Computed values

r2SCANh gives Ga2Ge2O7 (#14) a computed band-gap energy of 4.0 eV.
r2SCAN+rVV10 predicts that CsBa2Pu2O6F (Cmcm) has a computed band-gap energy of 0.8 eV.
HSE06 hybrid DFT predicts that CaTbScO4 (#62) (remark: 4f levels left out) has a computed band-gap energy of 5.0 eV.
HSE06 hybrid DFT predicts that Ba4PbZn2Ge3O14 (P21) has a computed band-gap energy of 3.7 eV.